DFT results

(110) cubic Laves phase NbCr2 surface, a half layer of Cr termination above NbCr by DFT-r2SCAN -> E_vac − E_F 4.37 eV
(103) Ba3Ru2O7 surface in I4/mmm, #139, a half layer of O termination above Ba by DFT-r2SCAN -> E_vac − E_F 2.32 eV
(001) La2Ir3PtAl4 surface in P-4m2, #115, Al termination above IrPt by DFT-r2SCAN -> E_vac − E_F 4.14 eV
(001) Zr3IrS surface in Cmcm, #63, Zr termination above ZrIr by DFT-r2SCAN -> E_vac − E_F 3.15 eV
(0001) YNiIn surface in P-62m, #189, Y3Ni termination above Ni2In3 by DFT-r2SCAN -> E_vac − E_F 3.00 eV
(01-1) Ni8GeSi7 surface in P-1, #2, Si termination above Ni, Si and Ni by DFT-r2SCAN -> E_vac − E_F 4.77 eV
(0001) Li3Ga2 surface in R-3m, #166, a half layer of Li termination above Li and Ga by DFT-r2SCAN -> E_vac − E_F 2.85 eV
(107) Ge5Te4Se surface in I4/mmm, #139, a half layer of Ge termination above Te and Ge by r2SCAN+rVV10 -> E_vac − E_F 4.45 eV
(111) B2 MgAu surface, a half layer of Au termination above Mg by DFT-r2SCAN -> E_vac − E_F 3.94 eV
(0001) YAu2Ga surface in P63/mmc, #194, a half layer of Au termination above Ga by DFT-r2SCAN -> E_vac − E_F 4.31 eV
La2InGe2 in P4/mbm, (210) surface, ending in half a plane of In over Ge by DFT-r2SCAN -> E_vac − E_F 3.61 eV
UPS in P4/nmm, (100) surface, ending in half a plane of UPS over UPS by DFT-r2SCAN -> E_vac − E_F 3.83 eV
(101) TiPd6In surface in P4/mmm, #123, a half layer of PdIn termination above 2 Pd by DFT-r2SCAN -> E_vac − E_F 4.41 eV
(111) L21 Ru2TiSn surface, a half layer of Ti termination above Ru by DFT-r2SCAN -> E_vac − E_F 3.42 eV
(001) PdAuSe4 surface in P2/m, #10, Se termination above Pd by DFT-r2SCAN -> E_vac − E_F 5.21 eV
CeSn3 in Pm-3m, (111) surface, ending in CeSn3 over CeSn3 by DFT-r2SCAN -> E_vac − E_F 3.68 eV